Computed values

A Zn atom (bonded to 4 O; 3.18 Å from the defect) at interstitial H (charge -1; as H on metal; nearest metals Ga at 1.5 Å, Ga at 2.5 Å, Ga at 2.6 Å, Zn at 3.2 Å and Ga at 3.4 Å) in amorphous InGaZnO4 of low density (5.53 g/cm³) was studied in LAK on r2SCAN geometries (remark: such values missed their lab check; a learned potential made the glass; usually not the lowest form at this charge; includes a lasting rearrangement of the glass; the sign means little, as η is near 1), where its electric quadrupole interaction constant C_Q(⁶⁷Zn) equals -14.3 MHz.